r2SCAN+rVV10 run on dimerized Si(100)-(2×1), θ(H) = 1 ML, one H on every dimer atom, reaction Si-H* + SiMe3(NEt2) → Si-SiMe3* + HNEt2 (ligand exchange on a hydrogen-ended surface), 1.18 nm² simulation cell finished: change in activation energy on including ZPE, with the adsorbed state as the initial state = 0.10 eV, ZPE correction to the transition state energy, referenced to the separated reactants = 0.10 eV, zero-point correction to E_ads before reaction = 0.00 eV, zero-point vibrational energy (ZPVE) correction to the reaction energy between separated reactants and separated products = 0.12 eV
r2SCAN+rVV10 run on hydroxylated α-cristobalite SiO₂(101) with 4.9 single silanols per nm², reaction Hf-O-H* + Zr(NMe2)4 → Hf-O-Zr(NMe2)3* + HNMe2 (next cycle's ligand exchange; following O-H* + HfCl4 → O-HfCl3* + HCl and then O-HfCl3* + H2O → O-HfCl2(OH)* + HCl and then O-HfCl2(OH)* + H2O → O-HfCl(OH)2* + HCl and then O-HfCl(OH)2* + H2O → O-Hf(OH)3* + HCl; the grafted Hf is bonded to one O and one OH of the surface), 1.63 nm² simulation cell finished: change in activation energy on including ZPE, with the adsorbed state as the initial state = -0.06 eV, ZPE correction to the transition state energy, referenced to the separated reactants = 0.01 eV, zero-point correction to E_ads before reaction = 0.07 eV, zero-point vibrational energy (ZPVE) correction to the reaction energy between separated reactants and separated products = 0.09 eV
r2SCAN+rVV10 run on bare Si(001)-2×1 surface, reaction SiH2Cl2(g) → SiHCl2* + H* (dissociative adsorption; SiHCl2 goes to the Ge atom and H to the Si atom) at the two atoms of one dimer (bare Si and bare Ge), 2.36 nm² simulation cell finished: change in activation energy on including ZPE, with the adsorbed state as the initial state = -0.03 eV, ZPE correction to the transition state energy, referenced to the separated reactants = -0.02 eV, zero-point correction to E_ads before reaction = 0.01 eV, ΔE_ZPE of the product state, referenced to the separated reactants = 0.02 eV
r2SCAN+rVV10 run on H-covered Ge(111), reaction Si3H8(g) + H* → SiH3* + Si2H6(g) (exchange with a surface group; the two bonds swap partners) at a surface Ge atom, 1.25 nm² cell finished: change in activation energy on including ZPE, with the adsorbed state as the initial state = -0.04 eV, ZPE correction to the transition state energy, referenced to the separated reactants = -0.01 eV, zero-point correction to E_ads before reaction = 0.03 eV, zero-point vibrational energy (ZPVE) correction to the reaction energy between separated reactants and separated products = 0.00 eV
r2SCAN+rVV10 run on otherwise H-covered AlN(0001), reaction H2(g) + C2H5* → H* + C2H6(g) (exchange with a surface group; the molecule's H atom bonds to the surface group's C atom, and the rest of the molecule stays on the surface) at a surface Al atom, H on three top atoms in four, a neighbouring Al bears H, 1.00 nm² cell (remark: the saddle covers only part of the step) finished: change in activation energy on including ZPE, with the adsorbed state as the initial state = 0.01 eV, ZPE correction to the transition state energy, referenced to the separated reactants = 0.11 eV